compound & symmetry & case & theory & remark & magnetic moment on the Mn atom [Bohr magnetons] & magnetic moment on the N atom [Bohr magnetons] \\
\hline
Co & Fm$\bar{3}$m & pair of substitutional manganese (replacing cobalt) and interstitial nitrogen atoms, cell with 108 lattice sites, defect–defect distance 1.91 Å, 4 bridging host atoms, N 5-fold coordinated to Co & DFT (r2SCAN) & the functionals find different magnetic states & 3.21 & 0.09 \\